orthorhombic CaCu$_2$Si (Cmcm, #63); DFT-r2SCAN; absorptive part of the interband relative permittivity at 0.5 eV: 40; absorptive part of the interband relative permittivity at 0.75 eV: 33; absorptive part of the interband relative permittivity at 1 eV: 23; absorptive part of the interband relative permittivity at 1.25 eV: 14; absorptive part of the interband relative permittivity at 1.5 eV: 8.2; absorptive part of the interband relative permittivity at 2 eV: 8.3
tetragonal Y$_2$NiRh$_3$Ga$_4$ (P$\bar{4}$m2, #115); DFT-r2SCAN; absorptive part of the interband relative permittivity at 0.5 eV: 94; absorptive part of the interband relative permittivity at 0.75 eV: 57; absorptive part of the interband relative permittivity at 1 eV: 39; absorptive part of the interband relative permittivity at 1.25 eV: 26; absorptive part of the interband relative permittivity at 1.5 eV: 19; absorptive part of the interband relative permittivity at 2 eV: 15
rhombohedral LaPt$_5$Sb (R$\bar{3}$, #148); DFT-r2SCAN; absorptive part of the interband relative permittivity at 3 eV: 15; absorptive part of the interband relative permittivity at 5 eV: 8.5
orthorhombic Ba$_2$AuGe (Cmcm, #63); DFT-r2SCAN; absorptive part of the interband relative permittivity at 3 eV: 7.4; absorptive part of the interband relative permittivity at 5 eV: 6.1
Sc2CuZn (Fm-3m); DFT-r2SCAN; absorptive part of the interband relative permittivity at 0.5 eV: 25; absorptive part of the interband relative permittivity at 0.75 eV: 9.3; absorptive part of the interband relative permittivity at 1 eV: 5.8; absorptive part of the interband relative permittivity at 1.25 eV: 11; absorptive part of the interband relative permittivity at 1.5 eV: 11; absorptive part of the interband relative permittivity at 2 eV: 10
Sc4P3Se (Cmmm); DFT-r2SCAN; absorptive part of the interband relative permittivity at 3 eV: 11; absorptive part of the interband relative permittivity at 5 eV: 9.4
tetragonal Sr$_2$Pt$_3$Al$_4$Si (P$\bar{4}$m2, #115); DFT-r2SCAN; absorptive part of the interband relative permittivity at 0.5 eV: 74; absorptive part of the interband relative permittivity at 0.75 eV: 35; absorptive part of the interband relative permittivity at 1 eV: 32; absorptive part of the interband relative permittivity at 1.25 eV: 27; absorptive part of the interband relative permittivity at 1.5 eV: 19; absorptive part of the interband relative permittivity at 2 eV: 20
Sr6CuAg2 (C2/m); DFT-r2SCAN; absorptive part of the interband relative permittivity at 0.5 eV: 62; absorptive part of the interband relative permittivity at 0.75 eV: 46; absorptive part of the interband relative permittivity at 1 eV: 33; absorptive part of the interband relative permittivity at 1.25 eV: 20; absorptive part of the interband relative permittivity at 1.5 eV: 14; absorptive part of the interband relative permittivity at 2 eV: 5.4
hexagonal HoCd$_2$ (P6/mmm, #191); DFT-r2SCAN; absorptive part of the interband relative permittivity at 0.5 eV: 18; absorptive part of the interband relative permittivity at 0.75 eV: 16; absorptive part of the interband relative permittivity at 1 eV: 19; absorptive part of the interband relative permittivity at 1.25 eV: 19; absorptive part of the interband relative permittivity at 1.5 eV: 21; absorptive part of the interband relative permittivity at 2 eV: 11
monoclinic Sr$_3$Mg$_2$Al$_4$ (C2/m, #12); DFT-r2SCAN; absorptive part of the interband relative permittivity at 0.5 eV: 46; absorptive part of the interband relative permittivity at 0.75 eV: 36; absorptive part of the interband relative permittivity at 1 eV: 29; absorptive part of the interband relative permittivity at 1.25 eV: 24; absorptive part of the interband relative permittivity at 1.5 eV: 17; absorptive part of the interband relative permittivity at 2 eV: 18
CoTaTe5 (Cmcm); r²SCAN+rVV10; absorptive part of the interband relative permittivity at 3 eV: 12; absorptive part of the interband relative permittivity at 5 eV: 8.1
hexagonal MgRhP (P$\bar{6}$2m, #189); DFT-r2SCAN; absorptive part of the interband relative permittivity at 3 eV: 12; absorptive part of the interband relative permittivity at 5 eV: 8.1
BiSn4TeSe2 (P2/m); r²SCAN+rVV10; absorptive part of the interband relative permittivity at 0.5 eV: 37; absorptive part of the interband relative permittivity at 0.75 eV: 19; absorptive part of the interband relative permittivity at 1 eV: 14; absorptive part of the interband relative permittivity at 1.25 eV: 45; absorptive part of the interband relative permittivity at 1.5 eV: 74; absorptive part of the interband relative permittivity at 2 eV: 40
triclinic C$_{18}$H$_{16}$BrS$_8$ (P$\bar{1}$, #2); r²SCAN+rVV10; absorptive part of the interband relative permittivity at 3 eV: 2.9; absorptive part of the interband relative permittivity at 5 eV: 1.4
hexagonal Ti$_6$Sn$_2$Sb (P$\bar{6}$2m, #189); DFT-r2SCAN; absorptive part of the interband relative permittivity at 3 eV: 13; absorptive part of the interband relative permittivity at 5 eV: 10
hexagonal ScPtP (P$\bar{6}$m2, #187); DFT-r2SCAN; absorptive part of the interband relative permittivity at 0.5 eV: 18; absorptive part of the interband relative permittivity at 0.75 eV: 14; absorptive part of the interband relative permittivity at 1 eV: 6.7; absorptive part of the interband relative permittivity at 1.25 eV: 12; absorptive part of the interband relative permittivity at 1.5 eV: 16; absorptive part of the interband relative permittivity at 2 eV: 11
tetragonal Mn$_2$FeNiN (P4/mmm, #123); DFT-r2SCAN; absorptive part of the interband relative permittivity at 0.5 eV: 25; absorptive part of the interband relative permittivity at 0.75 eV: 28; absorptive part of the interband relative permittivity at 1 eV: 26; absorptive part of the interband relative permittivity at 1.25 eV: 20; absorptive part of the interband relative permittivity at 1.5 eV: 15; absorptive part of the interband relative permittivity at 2 eV: 18
orthorhombic CaNiIn$_2$ (Cmcm, #63); DFT-r2SCAN; absorptive part of the interband relative permittivity at 0.5 eV: 42; absorptive part of the interband relative permittivity at 0.75 eV: 32; absorptive part of the interband relative permittivity at 1 eV: 28; absorptive part of the interband relative permittivity at 1.25 eV: 19; absorptive part of the interband relative permittivity at 1.5 eV: 17; absorptive part of the interband relative permittivity at 2 eV: 18
tetragonal MoRh$_6$Zn (P4/mmm, #123); DFT-r2SCAN; absorptive part of the interband relative permittivity at 3 eV: 23; absorptive part of the interband relative permittivity at 5 eV: 6.0
tetragonal VFe$_6$Co (P4/mmm, #123); DFT-r2SCAN; absorptive part of the interband relative permittivity at 0.5 eV: 64; absorptive part of the interband relative permittivity at 0.75 eV: 45; absorptive part of the interband relative permittivity at 1 eV: 29; absorptive part of the interband relative permittivity at 1.25 eV: 30; absorptive part of the interband relative permittivity at 1.5 eV: 31; absorptive part of the interband relative permittivity at 2 eV: 29
monoclinic Ba$_3$RhCu (P2$_1$/m, #11); DFT-r2SCAN; absorptive part of the interband relative permittivity at 3 eV: 8.8; absorptive part of the interband relative permittivity at 5 eV: 2.6
monoclinic Pd$_6$Pt$_2$Cu (C2/m, #12); DFT-r2SCAN; absorptive part of the interband relative permittivity at 3 eV: 9.3; absorptive part of the interband relative permittivity at 5 eV: 4.9
orthorhombic YMgO (Cmce, #64); DFT-r2SCAN; absorptive part of the interband relative permittivity at 3 eV: 6.8; absorptive part of the interband relative permittivity at 5 eV: 1.8
tetragonal MoNi$_9$Ge$_2$ (P4/mmm, #123); DFT-r2SCAN; absorptive part of the interband relative permittivity at 0.5 eV: 49; absorptive part of the interband relative permittivity at 0.75 eV: 59; absorptive part of the interband relative permittivity at 1 eV: 53; absorptive part of the interband relative permittivity at 1.25 eV: 62; absorptive part of the interband relative permittivity at 1.5 eV: 51; absorptive part of the interband relative permittivity at 2 eV: 29